Within r²SCAN+rVV10, the reaction O-H* + MoCl5 → O-MoCl4* + HCl (first ligand exchange) on hydroxyl-terminated α-Al<sub>2</sub>O<sub>3</sub>(0001), 15.3 bridging OH per nm² (1.37 nm² cell) (remark: this method missed its lab check on barriers) is found to have an activation barrier (from an intermediate) of 0.58 eV, a transition-state energy (relative to the separated reactants) of -1.16 eV, a reverse barrier (from an intermediate) of 0.79 eV and an overall barrier (largest rise from any state to a later one, desorption included) of 0.77 eV. Within ωB97M(2)//PBE0-D3(BJ), the gas-phase reaction Fe(iPr-fmd)2 → Fe(iPr-fmd) + iPr-fmd (iPr-fmd: N,N'-diisopropylformamidinato) (remark: not checked against measurements; a ground state's spin is unsure) is found to have a bond dissociation enthalpy at 298 K of 430.6 kJ/mol. Within r²SCAN, an O atom (bonded to 1 Ga and 3 Zn; 2.64 Å from the defect) at an O vacancy holding one H (charge -1; as H on metal; the missing O was bonded to 1 In, 1 Ga and 2 Zn; nearest metals Zn at 1.8 Å, In at 2.0 Å, Ga at 2.2 Å, Zn at 2.3 Å and In at 3.4 Å) in amorphous phase of InGaZnO<sub>4</sub> (270 K/ps quench) (remark: such values missed their lab check; a learned potential made the glass; it may ionize in a larger cell; metals trap two of the electrons, and in HSE06 such forms are almost never as stable as charge +1; includes a lasting rearrangement of the glass) is found to have a quadrupole coupling C_Q of ¹⁷O of -2.25 MHz and a field-gradient asymmetry η of 0.42. SOCl<sub>2</sub>/α-quartz SiO<sub>2</sub>(0001), geminal silanol density 9.7 nm⁻² (coverage 0.70 per nm², intact) was studied in r²SCAN+rVV10, where its net Bader charge on the adsorbate equals -0.01 e and its vacuum level shift on adsorption equals -0.11 eV. Within r²SCAN+rVV10, polar orthorhombic (Pca21) Hf0.5Zr0.5O2 with Sn on 12.5% of the cation sites (stress-free, one quasi-random Hf14Zr14Sn4O64 cell, uniform polarization reversal with oxygen crossing the cation planes, through Pbcm) is found to have a mean travel of the anions relative to the cations of 0.725 Å and an effective charge of an anion over its travel of -2.05 e. HF-induced Si–H bond breaking in the silicon model cluster SiH<sub>2</sub>(SiH<sub>3</sub>)–H in water (3 further explicit waters, etchant at 1 mol/L, direct path with no adduct) was studied in DLPNO-CCSD(T)/CBS//B3LYP-D4 plus ωB97M-V/SMD solvation (remark: this method missed its lab check), where its Gibbs energy barrier at 25 °C (largest rise from the reactants or any minimum reached first) equals 102.4 kJ/mol and its log10 of the Eyring rate per bond in s⁻¹ (25 °C, 1 mol/L of etchant) equals -5.2. Within B2GP-PLYP-D3(BJ)//ωB97X-D3(BJ), the GaClI + I⁻ channel of DEA to gaseous GaClI<sub>2</sub> (remark: not checked against measurements) is found to have a thermochemical threshold energy at 0 K of -0.05 eV. Within transition-state theory on r²SCAN+rVV10, H2 adsorbed on a full inhibitor layer of ethanol (bound by EtOH → C2H5O* + ½ H2; 4.7 per nm²) on bare copper(111) (1.48 nm² cell, gas at 10 Pa) (remark: this method missed its lab check on layers' densities and losses) is found to have a log10 of the equilibrium fractional coverage by the intact molecule, ignoring reactions (250 °C) of -7.3. gaseous Ir(EtCp)(C2H4) (name: (ethylcyclopentadienyl)(ethylene)iridium) was studied in B2GP-PLYP-D3(BJ)//ωB97X-D3(BJ) (remark: not checked against measurements), where its vertical ionization energy equals 7.03 eV, its adiabatic ionization energy equals 6.67 eV, its vertical electron affinity equals 0.56 eV, its adiabatic electron affinity equals 0.79 eV and its anion vertical detachment energy equals 1.11 eV. Within LAK on r²SCAN geometries, an In atom (bonded to 5 O at 2.02 to 2.37 Å) in amorphous phase of In-Ga-Zn-O with 10:1:1 cation stoichiometry (defect-free, quenched sample 3) (remark: such values missed their lab check, which had only other elements; a learned potential made the glass) is found to have a quadrupole coupling C_Q of ¹¹⁵In of -332 MHz. Within ωB97M-V//ωB97X-D3(BJ), the gas-phase dissociation BH2(tBu)⁺ (rearranged) → BH(tBu) + H⁺ (remark: not checked against measurements) is found to have a dissociation energy at 0 K of 8.85 eV. Within ωB97X-D3(BJ), gaseous Rh(OH)3⁻ (doublet, anion of: trihydroxorhodium) is found to have a zero-point energy of 1.077 eV, a lowest harmonic wavenumber of 137 cm-1 and a highest harmonic wavenumber of 3842 cm-1.